Calculated properties

compound & symmetry & case & method & remark & result \\
\hline
Ba4Bi3ReO12 & R3c & element: O, temperature: 1200, vacancies: 0 & PET-MAD corrected by r2SCAN, by classical dynamics & - & base-10 logarithm of the oxygen tracer diffusion coefficient (or its upper limit) in the pristine crystal at 1200 K from molecular dynamics using a DFT-corrected interatomic potential -5.69 cm²/s; base-10 logarithm of the oxygen ion conductivity (or its upper limit) in the pristine crystal at 1200 K from molecular dynamics using a DFT-corrected interatomic potential -0.33 S/cm; E_a for O diffusion (perfect lattice, DFT-corrected MLIP-MD) 0.73 eV \\
Ba2BiNbO6 & R-3 & element: O, temperature: 1200, vacancies: 0 & PET-MAD corrected by r2SCAN, by classical dynamics & an upper limit & base-10 logarithm of the oxygen tracer diffusion coefficient (or its upper limit) in the pristine crystal at 1200 K from molecular dynamics using a DFT-corrected interatomic potential -7.84 cm²/s; base-10 logarithm of the oxygen ion conductivity (or its upper limit) in the pristine crystal at 1200 K from molecular dynamics using a DFT-corrected interatomic potential -2.49 S/cm \\